| compound | system | functional | remark | E − E_ref (ref.: bulk monoclinic P21/c with isolated H2O at 0 K) [meV per cation] |
|---|---|---|---|---|
| t-Hf0.5Zr0.5O2 (101) slab in vacuum (P42/nmc, 3 cation layers) | cations ordered in alternating Hf and Zr planes, 4 H2O added to each face of the 45 Å² surface cell, Miller indices for a 3.6 × 3.6 × 5.2 Å cell | PBEsol on r2SCAN+rVV10 geometries | not checked against measurements; it may have no barrier to the lower form; only metastable | -56.5 |